threefold-coordinated As with a dangling bond (bonded to one Al, one Ga and one In) near the interface of Al2O3 on As-terminated (001) In0.5Ga0.5As, 1.0 Å into the In0.5Ga0.5As from interface 2, the lower As-terminated (001) face of In0.5Ga0.5As against Al2O3, total charge 0, reaction: As-H + NH3 → As-NH2 + H2 by RPBE (remark: one path at one site in one model; not checked against measurements) => forward barrier 2.06 eV, reverse barrier 1.04 eV, reaction energy (final less initial state) 1.02 eV
gallium dangling bond back-bonded to three nitrogen atoms near the interface of SiO2 on polar Al0.25Ga0.75N faces, 0.6 Å into the Al0.25Ga0.75N from interface 1, the metal face, (0001), of Al0.25Ga0.75N against SiO2, total charge 0, reaction: among the atoms of Ga-H + H′2, a step that breaks Ga-H and H-H and forms Ga-O and H-H by HISS (remark: one path at one site in one model; a more direct path may be much lower; the H2 is bound to the site; not checked against measurements) => forward barrier 0.81 eV